DFT results

Q: What does rev-vdW-DF2 give for SiOH* on W(110)?
A: The shortest interfacial Si–W bond, adsorbate Si to surface W is 2.46 Å, the intra-adsorbate O–H bond length is 0.97 Å and the intra-adsorbate O–Si bond length is 1.65 Å.